| formula | system | method | remark | Hirshfeld charge of the reacting H atom (at the transition state) [e] | Hirshfeld charge of the reacting Sn atom (at the transition state) [e] | Hirshfeld charge of the reacting N atom (at the transition state) [e] | highest occupied level of the slab (after the step, with any gaseous product gone, relative to vacuum) [eV] | lowest unoccupied level of the slab (after the step, with any gaseous product gone, relative to vacuum) [eV] |
|---|---|---|---|---|---|---|---|---|
| non-crystalline InGaZnO4 bearing 6.9 surface OH groups per nm² | reaction O-H* + Sn(iPr)(NMe2)3 → O-Sn(iPr)(NMe2)2* + HNMe2 (first ligand exchange), simulation box cross-sectional area: 1.16 nm2 | r2SCAN+rVV10 | one patch of a glass that a learned potential made | 0.07 | 0.63 | -0.15 | -4.97 | -3.12 |